DFT results

When a surface O atom (bonded to 2 Al, and to Zr of the adsorbate; 0.7 Å below the adsorbate-free surface's top heavy atom) beside reacted Zr(NMe2)4 (turned into C8H25N4Zr (with H from the slab, on O)) on am-Al$_2$O$_3$ with a surface OH concentration of 7.2 per nm² (coverage 0.45 × 10¹⁴ cm⁻²) is calculated with r2SCAN+rVV10 (remark: one small patch, and a learned potential made the glass; the surface is metastable, as it has a lower form; other products may be lower), the minimum O–Al bond length is 1.80 Å, the longest O-Al bond distance is 1.85 Å and the r(O_surf–Zr_ads) is 2.16 Å.